{"formula": "rhombohedral bismuth antimonide", "sg": "R3m, no. 160", "case": "uniaxial strain ε = +4.5% along [0001]", "xc": "SCAN", "remark": "without LO-TO splitting", "ω_max(Γ) [cm^-1]": 124}
{"formula": "rhombohedral ordered Ga0.5Al1.5O3", "sg": "R3, no. 146", "case": "uniaxial strain ε = -3% along [0001]", "xc": "GGA-PBE", "energy difference ΔE with respect to the unstrained lattice [meV per atom]": 9.875, "σ_uniaxial (tensile > 0) [GPa]": -11.27}